bilayer of H-WSTe (Te-W-S from the bottom) on H-WSTe (S-W-Te from the bottom) in AbA CbC stacking, stacking listed bottom to top, anions in uppercase
functional: HSE06-D3(BJ) on r2SCAN+rVV10 geometries
remark: not checked against measurements; sensitive to the layer spacing, which this method didn't relax
ΔE relative to AbA BaB stacking: 94.33 meV per unit cell

bilayer of H-WSeTe (Se-W-Te from the bottom) on H-WSeTe (Te-W-Se from the bottom) in AbA AcA stacking, stacking listed bottom to top, anions in uppercase
functional: optB86b-vdW
remark: not checked against measurements; sensitive to the choice of valence shells
ΔE relative to AbA BaB stacking: 79.13 meV per unit cell
vertical separation between the closest atomic planes of neighboring layers: 3.745 Å